| Compound | Symmetry | System | Theory | Remark | Result |
|---|---|---|---|---|---|
| ordered PuOI$_{0.25}$Cl$_{0.75}$ | #107 | - | SevenNet-0 (machine-learned potential) | - | E$_f$ -2.7 eV atom⁻¹ |
| KN$_2$O$_2$SF$_5$ | #11 | P dopant on a N site (P$_{\mathrm{N}}$) (2-fold site), substitution level 1/8 | r2SCAN+D4 | - | energy of substitution 0.1 eV |
| Hf2ZrTiN2 | Amm2 | (010) surface, 3.7 Å film | MS-PBEl | - | D(E) averaged from about 0.2 eV below to about 0.2 eV above E$_F$ 0.857 states/eV per atom |
| AlSc$_6$Mg$_5$ | #65 | Ag dopant on a Mg site (Ag$_{\mathrm{Mg}}$) (next to 6 Mg and 8 Sc), substitution level 1/15 | r2SCAN+D3(BJ) | - | energy of substitution -0.3 eV |
| RhCs$_2$F$_4$Cl$_2$(100) surface | #139 | 6.9 Å thick film | hybrid DFT (HSE06) | - | calculated E$_g$ 2.3 eV |
| Mg2Pb3S3Se2 | R-3m | (11-20) surface, 4.0 Å film | rSCAN | doubtful: it includes the strain energy of another functional's geometry | surface energy 0.2 J m-2 |
| TlNaFr$_2$Cl$_6$ | #225 | - | DD-PBE0 | - | calculated E$_{gap}$ (HOMO-LUMO) 4.511 eV |
| FeNaSe$_2$O$_8$ | #12 | - | hybrid DFT (HSE06) | - | cell spin magnetic moment 15 μ_B; largest single-site spin moment (m$_{max}$) 4.189 μ_B |
| Pt$_3$LaB | #99 | Au dopant on a Pt site (Au$_{\mathrm{Pt}}$) (9-fold site), doped with 16.7% gold | r2SCAN+SOC | - | D(E) averaged from about 0.4 eV below to about 0.4 eV above E$_F$ 0.384 states/eV per atom |
| rocksalt barium polonide(110) surface | - | 12.5 Å thick film | hybrid DFT (HSE06) | - | calculated E$_g$ 1.7 eV |
| ScAg2CoF7 | Imma | - | r2SCAN+rVV10 | not the ground state; doubtful: the run may have ended in a false, metastable or unconverged electronic or spin state | calculated widest DOS gap near the Fermi level E$_F$ 0.753 eV; calculated E$_{gap}$ (HOMO-LUMO) 0.000 eV |
| SrBaSi$_3$ | #38 | - | HSE12s | doubtful: it includes the strain energy of another functional's geometry | ΔH$_{mix}$ relative to Sr$_2$Si$_3$ (Cmcm) and Ba$_2$Si$_3$ (Cmcm) 10.95 meV/atom |